Calculated properties

crystal & symmetry & functional & result \\
\hline
monoclinic Cu$_2$PdF$_6$ & C2/c, no. 15 & r2SCAN & C44 9.3 GPa; C55 13.0 GPa; C66 34.0 GPa; C15 20.6 GPa; C25 10.6 GPa; C35 11.7 GPa \\
tetragonal CsRb$_2$SiF$_7$ & P4/mbm, no. 127 & r2SCAN & cesium electric field gradient (V$_{zz}$) -5.12 ×10²¹ V/m²; (V$_{xx}$ − V$_{yy}$)/V$_{zz}$ at the Cs site 0.00; magnitude of the Cs quadrupole coupling constant 0.425 MHz; highest zero-field quadrupole resonance frequency of the Cs nuclei 0.091 MHz; rubidium electric field gradient (V$_{zz}$) -1.03 ×10²¹ V/m²; (V$_{xx}$ − V$_{yy}$)/V$_{zz}$ at the Rb site 0.60 \\
monoclinic CH$_6$MnN$_{10}$ & P2$_1$/c, no. 14 & r2SCAN+rVV10 & energy above the convex hull 297 meV atom⁻¹; cohesive energy E$_c$ 4.03 eV/atom; D$_{calc}$ 1.89 g/cm³ \\
monoclinic RbMgMnCl$_6$ & C2, no. 5 & r2SCAN+U+rVV10 & rubidium 4p occupation number per atom 6.0; DOS-weighted average of E − E$_{VBM}$ over occupied Rb 4p states -9.01 eV; manganese 3d occupation number per atom 5.0; DOS-weighted average of E − E$_{VBM}$ over occupied Mn 3d states -3.76 eV; chlorine 3p occupation number per atom 5.6; DOS-weighted average of E − E$_{VBM}$ over occupied Cl 3p states -2.02 eV \\
monoclinic K$_3$AgCu$_2$Cl$_8$ & C2/m, no. 12 & r2SCAN+U+rVV10 & enthalpy of formation -1.32 eV/atom \\
tetragonal SrZn$_2$InSn & I4mm, no. 107 & r2SCAN & Re(ε) at 633 nm 5.3; imaginary part of the dielectric function at 633 nm 24 \\
rhombohedral Ce$_2$CoRu$_3$ & R$\bar{3}$m, no. 166 & r2SCAN & net magnetization 0.20 T; Fermi-level spin polarization -49 % \\
tetragonal Sr$_2$Pt$_4$SbAs$_3$ & P$\bar{4}$m2, no. 115 & r2SCAN & N(E$_F$) 0.52 per eV per atom \\
VAl13 & C2/m & r2SCAN & imaginary part of the interband dielectric function at 3 eV 21; imaginary part of the interband dielectric function at 5 eV 4.1 \\
monoclinic CaMgZn & P2$_1$/c, no. 14 & r2SCAN & calcium electric field gradient (V$_{zz}$) -1.45 ×10²¹ V/m²; (V$_{xx}$ − V$_{yy}$)/V$_{zz}$ at the Ca site 0.77; magnitude of the Ca quadrupole coupling constant 1.43 MHz; highest zero-field quadrupole resonance frequency of the Ca nuclei 0.287 MHz; magnesium electric field gradient (V$_{zz}$) -1.06 ×10²¹ V/m²; (V$_{xx}$ − V$_{yy}$)/V$_{zz}$ at the Mg site 0.93 \\
monoclinic Na$_2$NpPuS$_4$ & P2/m, no. 10 & r2SCAN & mean Bader atomic volume of sodium 9.6 Å3; mean Bader atomic volume of neptunium 20.9 Å3; mean Bader atomic volume of plutonium 20.6 Å3; mean Bader atomic volume of sulfur 32.8 Å3 \\
TaNb12Pd3 & Pmmm & r2SCAN & spectral width of the indefinite-permittivity range 0.00 eV; mean interband ε″ (800–2500 nm) 76 \\